Calculated properties

Within r2SCAN, an interstitial nitrogen atom (N(i)) in monoclinic ZrO2 (C1 geometry, q = +1) is found to have a ⟨d(N–O)⟩ over 2 O neighbors of the defect N of 1.479 Å and a net integrated spin magnetization of 0 μ_B.